Simulation summary

r2SCAN+rVV10 gives the reaction SiH4(g) → SiH3* + H* (dissociative adsorption; SiH3 goes to the Si atom and H to the Ge atom) at the two atoms of one dimer (bare Si and bare Ge) on clean Si0.5Ge0.5(001)-(2×1) strained to Si (−2.0%) (2.36 nm² slab cell) (remark: not checked against measurements; one random arrangement of the alloy) a reactant adsorption energy (negative if bound) of -0.35 eV and a reaction energy relative to the separated reactants of -1.89 eV.
HSE06-D3(BJ)//r2SCAN+rVV10 gives the ligand transfer F* + AlCl(CH3)2 → CH3* + AlFCl(CH3), which hands CH3 to a top Zn atom (originally bonded to 4 F and 1 O) on fluorinated wurtzite ZnO(10-10) with 11.9 F/nm² (lateral cell area of 1.34 nm²) (remark: not checked against measurements; the surface is metastable, as it has a lower form) a reactant adsorption energy before reaction (negative means binding) of -1.95 eV, a reaction energy ΔE = E(separated products) − E(separated reactants) of -0.34 eV, a reaction energy with products still adsorbed, relative to the separated reactants of -2.21 eV, a desorption energy of the gaseous reaction product of 1.87 eV and a reaction energy with the surface in its lowest-energy configuration found, separated reactants to separated products of -0.44 eV.
ωB97M-V//r2SCAN+rVV10 gives the reaction H(g) + H* → H2(g) (abstraction by a radical) at a surface Si atom on H-terminated Si(001)-(2×1) with a subsurface C neighbour (one atom, just below the reaction site) (2.36 nm² slab cell) (remark: not checked against measurements) a reactant adsorption energy (negative if bound) of 0.07 eV, a net reaction energy including product desorption, from separated reactants to separated products of -0.89 eV, an energy change from separated reactants to products still adsorbed on the surface of -0.94 eV and an energy cost of desorbing the gaseous product from the surface of 0.05 eV.
r2SCAN+rVV10 predicts that the etch step (*O)SiF3 + HF(g) → *OH + SiF4(g) (HF breaking the last Si-O back bond; once the site has reacted with 1 HF) on α-quartz SiO2(0001) with 9.7 F per nm² (1.44 nm² cell) (remark: not checked against measurements) has an E_ads of the reactant (negative if bound) of -0.32 eV, a reaction energy ΔE_r (free reactants → free products) of -0.09 eV, a relative energy of the adsorbed product state (separated reactants = 0) of -0.56 eV and an energy required to desorb the volatile reaction product of 0.47 eV.
HSE06-D3(BJ)//r2SCAN+rVV10 with a CCSD(T) cluster correction predicts that the reaction H2Se(g) → SeH* + H* (dissociative adsorption) at the two atoms of one dimer (bare Si and bare Si) on otherwise H-passivated Si(001)-2×1 surface (2.36 nm² slab cell) (remark: not checked against measurements) has a reactant adsorption energy (negative if bound) of -0.74 eV and a reaction energy relative to the separated reactants of -2.88 eV.
RPBE//r2SCAN+rVV10 predicts that the etch step Cl2(g) → Cl (held as an anion, near the surface but with no covalent bond to it) + Cl (on 1 Se) (Cl2 breaking its Cl-Cl bond) on monolayer MoSe2 (lateral cell area of 1.51 nm²) (remark: not checked against measurements) has a reactant adsorption energy before reaction (negative means binding) of -0.01 eV and a reaction energy from the separated reactants to the product of 1.03 eV.
r2SCAN+rVV10 predicts that the ligand transfer F* + Al(CH3)3 → CH3* + AlF(CH3)2, which hands CH3 to a top Si atom (originally bonded to 3 N and 1 F) on F/NH-terminated β-Si3N4(0001) (6.0 F/nm², 6.0 NH/nm²) (lateral cell area of 1.50 nm²) (remark: not checked against measurements) has a reactant adsorption energy before reaction (negative means binding) of -0.73 eV, a reaction energy ΔE = E(separated products) − E(separated reactants) of -0.38 eV, a reaction energy with products still adsorbed, relative to the separated reactants of -0.95 eV and a desorption energy of the gaseous reaction product of 0.57 eV.
r2SCAN+rVV10 gives the ligand transfer Cl* + BBr3 → Br* + BClBr2, which hands Br to a top Hf atom (originally bonded to 4 O and 3 Cl) on chlorinated m-HfO2(-111) with 9.2 Cl/nm² (lateral cell area of 1.31 nm²) (remark: not checked against measurements; includes the strain of a crowded layer) a reactant adsorption energy before reaction (negative means binding) of -0.38 eV.
rev-vdW-DF2//r2SCAN+rVV10 predicts that the reaction ZnEt2 → ZnEt* + Et* (dissociative adsorption) on clean (111) surface of Cu (0.88 nm² slab cell) (remark: not checked against measurements) has a reactant adsorption energy (negative if bound) of -0.75 eV and a reaction energy relative to the separated reactants of -1.07 eV.
r2SCAN+rVV10 gives the reaction SiH2Cl2(g) → SiH2Cl* + Cl* (dissociative adsorption) at the two atoms of one dimer (bare Ge and bare Ge) on otherwise Cl-passivated Ge(001)-2×1 surface (2.56 nm² slab cell) (remark: not checked against measurements) a reactant adsorption energy (negative if bound) of -0.72 eV and a reaction energy relative to the separated reactants of -1.43 eV.
RPBE//r2SCAN+rVV10 gives the etch step *PH + HI(g) → I (on 1 P) + *PH-H (HI splitting its H-I bond) on InP(100)-(2×2), ending in P dimers with one H each (lateral cell area of 1.39 nm²) (remark: not checked against measurements) a reactant adsorption energy before reaction (negative means binding) of -0.01 eV and a reaction energy from the separated reactants to the product of 0.71 eV.
HSE06-D3(BJ)//r2SCAN+rVV10 gives the ligand transfer F* + AlCl(CH3)2 → CH3* + AlFCl(CH3), which hands CH3 to a top Al atom (originally bonded to 2 O and 2 F) on fluorinated α-Al2O3 (0001) surface with an F coverage of 10.2 nm⁻² (lateral cell area of 1.37 nm²) (remark: not checked against measurements; the starting site has a lower form) a reactant adsorption energy before reaction (negative means binding) of -1.68 eV, a reaction energy ΔE = E(separated products) − E(separated reactants) of -0.31 eV, a reaction energy with products still adsorbed, relative to the separated reactants of -1.44 eV and a desorption energy of the gaseous reaction product of 1.13 eV.